Calculated properties

Within PW6B95-D3(BJ)//ωB97X-D3(BJ), the gas-phase ligand exchange PtH(CH3)2Cp + BH3 → PtH2(CH3)Cp + BH2CH3 (remark: not checked against measurements) is found to have a heat of reaction ΔH at 298 K of -76.9 kJ mol⁻¹.